Calculated properties

When a Cl atom (in ClF; bonded to F, and to O of the surface) of reacted ClF3 (split into ClF (on O) and 2 × F (on Hf)) on bare monoclinic HfO2(001) (coverage 0.95 per nm²) is calculated with r²SCAN ΔSCF on r²SCAN+rVV10 geometries (remark: not checked against measurements; the surface is metastable, as it has a lower form; other products may be lower; less sure, as electrons probably drifted into a level that the hole pulls down), the Cl 2p3/2 CLS relative to Cl coordinated to 3 F in an isolated ClF3 molecule is -3.44 eV and the final-state component ΔE_final of the Cl 2p3/2 shift from Cl bonded to 3 F in ClF3 gas is -2.45 eV.